DFT (r2SCAN) gives LaCu2Pd4O8 (space group I4/mmm, no. 139) an energy of formation of -1.13 eV per atom. r2SCAN+rVV10 gives AgVCl6 (space group Fddd, no. 70) an energy of formation of -1.11 eV per atom. r2SCANh gives monoclinic AlNbO4 an energy of formation of -3.11 eV per atom. r2SCAN+rVV10 gives Pb2CrI6 (space group P-1, no. 2) an energy of formation of -0.67 eV per atom. As measured, CaO2 (tetragonal, I4/mmm) has a formation enthalpy of -659 kJ/mol. r2SCAN+rVV10 gives CaO2 (space group C2/c, no. 15) an energy of formation of -2.23 eV per atom. DFT (r2SCAN) gives Ba2TaO3(BO3) (space group P21/m, no. 11) an energy of formation of -3.11 eV per atom. r2SCAN+U+rVV10 predicts that RbVMoBr6 (space group P3m1) has an energy of formation of -1.23 eV per atom. DFT (r2SCAN) predicts that U2OsC2 (space group I4/mmm, no. 139) has an energy of formation of -0.29 eV per atom. r2SCAN+U gives Ba2BiFeO6 (space group R-3m, no. 166) an energy of formation of -2.15 eV per atom. DFT (r2SCAN) gives La6Co13Pb (space group I4/mcm) an energy of formation of -0.12 eV per atom. DFT (PBE) predicts that Cs2HfTe3 (space group Cmcm, no. 63) has an energy of formation of -1.04 eV per atom. r2SCAN+D4 predicts that C5H4OS2 (space group P-1, no. 2) has an energy of formation of -0.06 eV per atom. r2SCAN+U+rVV10 gives Co2TeO6 (space group P21, no. 4) an energy of formation of -1.13 eV per atom. DFT (r2SCAN) predicts that Cu2ZnTiS4 (space group Pmn21, no. 31) has an energy of formation of -0.90 eV per atom. r2SCAN+U gives MnCr2TcO6 (space group R3) an energy of formation of -2.10 eV per atom. r2SCAN+rVV10 gives PbBrCl (space group Pnma, no. 62) an energy of formation of -1.28 eV per atom. r2SCAN+U predicts that CaLa2NiO6 (space group Cmc21, no. 36) has an energy of formation of -2.67 eV per atom. DFT (PBEsol) predicts that B2 TaRu (space group Pm-3m, no. 221) has an energy of formation of -0.26 eV per atom. DFT (PBE) gives SrP2O3N2 (space group Cm, no. 8) an energy of formation of -1.77 eV per atom. DFT (r2SCAN) predicts that HfZrIr (space group Pnma) has an energy of formation of -0.81 eV per atom. Experimentally, LiF (Fm-3m) has a formation enthalpy of -145.7 kcal/mol (298 K). DFT (LDA) gives LiF an energy of formation of -3.18 eV per atom. r2SCAN+D4 gives HfNbO4 (space group P-1, no. 2) an energy of formation of -3.28 eV per atom. r2SCAN+U predicts that LiGdW2O8 (space group P2/c, no. 13) has an energy of formation of -2.67 eV per atom. DFT (r2SCAN) predicts that Ca5Pt3 (space group I4/mcm, no. 140) (no spin) has an energy of formation of -0.84 eV per atom. r2SCAN+U+rVV10 gives Ca2Mn2AsCl5 (space group P-4m2, no. 115) an energy of formation of -1.77 eV per atom. DFT (r2SCAN) predicts that CsAgAu2Te2 (space group C2/m, no. 12) has an energy of formation of -0.45 eV per atom. DFT (r2SCAN) predicts that NaNiF4 (space group Cmc21, no. 36) has an energy of formation of -2.33 eV per atom. DFT (r2SCAN) predicts that ThHfN2 (space group R-3m) has an energy of formation of -1.80 eV per atom. r2SCANh predicts that BeScAlS4 (space group P21/c, no. 14) has an energy of formation of -1.60 eV per atom. In experiments on Mg3Bi2 (P-3m1), the formation enthalpy is -155 kJ/mol (La2O3 type (D5_2), 298 K). DFT (r2SCAN) gives trigonal Mg3Bi2 an energy of formation of -0.32 eV per atom. DFT (r2SCAN) predicts that LaMn12B6 (space group C2/m) (no spin) has an energy of formation of 0.04 eV per atom. DFT (PBE) gives Re4Ir5Zn (space group P-6m2) an energy of formation of -0.20 eV per atom.